When the initial uptake of bis(ethylcyclopentadienyl)ruthenium after the inhibitor trimethylamine (100 Pa; a full layer wherever it stays) on pristine Ru(0001) against a methylated amorphous SiO2 model of SiOCH bearing 2.8 Si-CH3 and 1.4 OH groups per nm² (precursor pressure of 10 Pa) is calculated with transition-state theory on rev-vdW-DF2//r2SCAN+rVV10 (no better than guessing on published processes) (remark: this method missed its lab check on sticking probabilities; first steps on ideal surfaces, not a film's selectivity; one patch of a glass that a learned potential made; the limits are for a further step that takes 1 s or no time; the slab may have a lower form; this approach missed its lab check on selectivity; uptake on Ru(0001) is rough; uptake on SiOCH may be too high), the minimum log10 ratio of the uptake rate on Ru(0001) to that on SiOCH at 150 °C is 8.9 and the upper estimate of log10 of the uptake rate on Ru(0001) relative to SiOCH at 150 °C is 11.8.